Simulation summary

1. CsCl-type IrSc, cell and coordinates from the r²SCAN meta-GGA: HSE06 + Boltzmann transport with a constant relaxation time (remark: the same calculation in r2SCAN missed its lab check on Hall coefficients for a constant mean free path) weak-field ordinary Hall coefficient at 295 K 1.01 ×10⁻¹⁰ m³/C
2. aqueous cleavage of the Ga-O bond of Ga(OH)2(H2O)-OIn(OH)2(H2O) (a cluster model of an oxide of In, Ga, Zn or Sn, such as IGZO or ITO) by HF with H3O⁺, via initial addition of the incoming ligand to the metal, 1 M etchant as a preformed complex, 3 added explicit waters: r2SCAN-D4/SMD//B3LYP-D4 (remark: this method missed its lab check; the metal has fewer neighbors than in many solids, so may react far more easily than its film; the metal may hold too few waters; ωB97M-V's barriers on metals are below measured ones; forms with a further bridge, which can be much lower, were left out) effective activation Gibbs energy at 25 °C (maximum rise above the lowest preceding minimum, reactants included) 51.1 kJ/mol, log10 k (Eyring, per bond, k in s⁻¹, 25 °C, 1 M preassociated etchant) 3.8